Hf3S5Se, sheet by RPBE => ionization energy 6.2 eV
ScTeCl, 2D sheet, +2% uniaxial strain along a shortest lattice vector by PBEsol => ionization energy 6.9 eV